Calculated properties

Q: What does r²SCAN give for monoclinic InTaP2O8 (C2/m)?
A: The ΔHf is -2.4 eV atom⁻¹.

Q: What does r²SCAN give for trigonal YLa2Ca2 (P-3m1)?
A: The ΔHf is 0.0 eV atom⁻¹.

Q: What does r²SCAN give for tetragonal Al5Ag (P4/mmm)?
A: The ΔHf is 0.0 eV atom⁻¹.

Q: What does r²SCAN give for Ra2NdPtO6 (Fm-3m)?
A: The ΔHf is -2.4 eV atom⁻¹.

Q: What does r2SCAN+U give for orthorhombic GaNiBO4 (Cmcm)?
A: The ΔHf is -2.0 eV atom⁻¹.

Task: estimate the r²SCAN result for orthorhombic Pt2V3Ta3 (Pmm2).
Answer: ΔHf -0.5 eV atom⁻¹

Task: estimate the r²SCAN result for tetragonal AgMg4Y5 (P4/mmm).
Answer: ΔHf -0.1 eV atom⁻¹

Task: estimate the r²SCAN result for monoclinic Pt2NiGe3 (C2/m).
Answer: ΔHf -0.4 eV atom⁻¹

Task: estimate the r2SCAN+rVV10 result for tetragonal AuCuCs2I6 (I4/mmm).
Answer: ΔHf -0.8 eV atom⁻¹

Q: What does r²SCAN give for monoclinic Zn3Au9Ba (C2/m)?
A: The ΔHf is -0.3 eV atom⁻¹.

Task: estimate the r2SCAN+rVV10 result for monoclinic C3H5ClCu2N4S (C2/c).
Answer: ΔHf 0.0 eV atom⁻¹

Task: estimate the r²SCAN result for Zr5MoRu4 (P4/mmm).
Answer: ΔHf -0.6 eV atom⁻¹

Q: What does r²SCAN give for monoclinic Ti3Hf2Sb2 (C2/m)?
A: The ΔHf is -0.5 eV atom⁻¹.

Task: estimate the r²SCAN result for cubic CmRe2O8 (Fm-3m).
Answer: ΔHf -2.1 eV atom⁻¹

Q: What does r²SCAN give for tetragonal Pt6CoHf (P4/mmm)?
A: The ΔHf is -0.6 eV atom⁻¹.

Task: estimate the r2SCAN+U result for orthorhombic AlMnLiO4 (Imma).
Answer: ΔHf -2.6 eV atom⁻¹

Q: What does r²SCAN give for Ba2Cu3GaSn4 (P-4m2)?
A: The ΔHf is -0.4 eV atom⁻¹.

Task: estimate the r²SCAN result for monoclinic GdK3F6 (P21/c).
Answer: ΔHf -3.5 eV atom⁻¹

Q: What does r2SCAN+rVV10 give for monoclinic Tl2SbBr5 (C2)?
A: The ΔHf is -0.8 eV atom⁻¹.

Task: estimate the r²SCAN result for tetragonal Pd5SbP (P4/mmm).
Answer: ΔHf -0.5 eV atom⁻¹

Q: What does r²SCAN give for tetragonal IrRhFeNb (I-4m2)?
A: The ΔHf is -0.4 eV atom⁻¹.

Task: estimate the r²SCAN result for Hf2CoP2 (P63/mmc).
Answer: ΔHf -1.2 eV atom⁻¹

Task: estimate the r2SCAN+rVV10 result for monoclinic C14H13NO4 (Pc).
Answer: ΔHf -0.3 eV atom⁻¹

Task: estimate the r²SCAN result for tetragonal AlAgY2 (P4/mmm).
Answer: ΔHf -0.4 eV atom⁻¹

Q: What does r²SCAN give for rhombohedral Ni9La2Ca (R-3m)?
A: The ΔHf is -0.2 eV atom⁻¹.

Task: estimate the r²SCAN result for monoclinic Al3V8 (C2/m).
Answer: ΔHf -0.2 eV atom⁻¹

Task: estimate the r2SCAN+rVV10 result for monoclinic PtLa6S5 (C2/m).
Answer: ΔHf -2.2 eV atom⁻¹

Q: What does r²SCAN give for monoclinic PmNd2Li3Se6 (C2/m)?
A: The ΔHf is -1.9 eV atom⁻¹.

Task: estimate the r²SCAN result for tetragonal AgTi2HfN (P4/mmm).
Answer: ΔHf -0.8 eV atom⁻¹

Q: What does r²SCAN give for orthorhombic Np2ScNaO8 (Cmmm)?
A: The ΔHf is -3.1 eV atom⁻¹.

Task: estimate the r²SCAN result for PbFCl-type PmOCl.
Answer: ΔHf -3.4 eV atom⁻¹

Task: estimate the r2SCAN+rVV10 result for orthorhombic Ni2Pr2I (Cmcm).
Answer: ΔHf -0.7 eV atom⁻¹